Computed values

crystal & case & functional & remark & result \\
\hline
SiCl$_{2}$* dissociation to SiCl* and Cl* on NiSi(010) with mixed Ni/Si termination (indexed with b < a < c) & - & harmonic transition-state theory on RPBE//rev-vdW-DF2 & the surface itself rearranges & base-10 logarithm of the forward reaction rate constant in s⁻¹ at 200 °C 8.1; base-10 logarithm of the forward reaction rate constant in s⁻¹ at 300 °C 8.9; base-10 logarithm of the forward reaction rate constant in s⁻¹ at 400 °C 9.4; base-10 logarithm of the per-site reverse rate constant in s⁻¹ at 300 °C and unit coverages 4.9; log10 of the probability of reaction per surface impingement from the gas at 300 °C 0.0 \\
otherwise clean silicon (001)-(2×1) surface & reaction SiH2CH3* → SiH2* + CH3* (decomposition of an adsorbed fragment; the group's CH3 moves to a surface Si atom that is bonded to its site, and its Si atom bonds to a surface Si atom that is bonded to its site) at neighbouring atoms of two dimers in one row (Si-SiH2CH3 and Si-H), cell cross-section 2.36 nm² parallel to the surface & transition-state theory on HSE06-D3(BJ)//r2SCAN+rVV10 & r2SCAN+rVV10 missed its lab check on barriers; a bare dimer is flat rather than buckled in some state & base-10 logarithm of the barrier-crossing rate constant in s⁻¹ at 400 °C 3.3; base-10 logarithm of the barrier-crossing rate constant in s⁻¹ at 600 °C 5.2; base-10 logarithm of the barrier-crossing rate constant in s⁻¹ at 800 °C 6.4; base-10 logarithm of the barrier-crossing rate constant in s⁻¹ at 1000 °C 7.2 \\